Computed values

1. rhombohedral LaNi<sub>2</sub>Sn [No. 166]: DFT-r2SCAN (remark: doubtful) c-axis Drude plasma frequency 3.410 eV